First-principles data

r2SCAN+rVV10 predicts that one Ga atom on a free-standing 1H-WS2 sheet with an O impurity on one S site of the upper surface (as adsorbed, bottom-side approach) (remark: the spin state depends on the k-mesh) has a Hirshfeld moment of Ga of 0.00 μB and a net spin moment of 1 μB.